Within MS2, Mn3ZnSeTe3 (P3m1) is found to have a magnetic moment of 1.87 μB/atom.

Within DD-RSH-CAM, orthorhombic MgSiN2 (Pna21) (+0.8% uniaxial strain along [001]) is found to have a computed band gap of 6.38 eV. In experiments on unstrained MgSiN2 (Pna21), the band gap is 5.6 eV (X-ray emission and absorption).

rock-salt CdO (+2.25% uniaxial strain along [001], other dimensions held) was studied in DFT-LDA, where its lowest optical phonon at the zone centre (negative if imaginary) equals 204.9 cm⁻¹.

Ga2AlPAs2 (Imm2) (-2% biaxial strain in the (010) plane) was studied in GLLB-SC, where its computed band gap equals 1.88 eV.

Within PET-OMat-S+D3(BJ) (machine-learned potential), ZrTi2Pt2NiGe3 (P1) (P1 order with 56% unlike pairs) is found to have a shear modulus (Hill average) of 68.14 GPa, a Young's modulus (Hill average) of 178.7 GPa, a highest zone-centre vibration of the computed cell of 307.4 cm⁻¹, an energy relative to the Cm order of -1.996 meV/atom, a Poisson's ratio (Hill average) of 0.312 and a longitudinal speed of sound in a polycrystal of 5.200 km/s.

Within hybrid DFT (HSE06), Zn2SbFe3O8 (R-3m) is found to have a volume of 11.3 Å³/atom.

TiMoCN (R3m) (on the lattice of TiZrCN) was studied in SCAN, where its density of states within about 0.2 eV of the Fermi level equals 0.429 states/eV per atom and its mean Fermi velocity equals 4.587 10⁵ m/s.

Within SOGGA, Ba6Re2N6O (R-3) (+0.8% biaxial strain in the (0001) plane) is found to have a magnetic moment of 0.00 μB/atom.